DFT results

compound & space group & method & optical reflectivity R at 450 nm [%] & optical reflectivity R at 550 nm [%] & optical reflectivity R at 633 nm [%] & optical reflectivity R at 650 nm [%] \\
\hline
Sr3PtAl3Ge2 & P-62m & r²SCAN & 46 & 54 & 53 & 53 \\
K4Ag3Cl10 & I4/mmm & r²SCAN+rVV10 & 2 & 9 & 29 & 32 \\